First-principles data

Q: What does rev-vdW-DF2 give for (CH3)2NNH2* → N(CH3)2* + NH2* on C2H5/Ru(0001) (C2H5 precoverage = 4.9 nm⁻²) (1.02 nm² cell) (remark: this method missed its lab check on clean surfaces' barriers; the layer has a lower arrangement that the search missed; the barrier may be too high, as the path starts above the reactants' lowest state; the search may have missed a lower arrangement of the layer)?
A: The activation barrier from the adsorbed reactant is 0.73 eV and the energy of the transition state less that on the clean surface, both relative to the gas is 1.29 eV.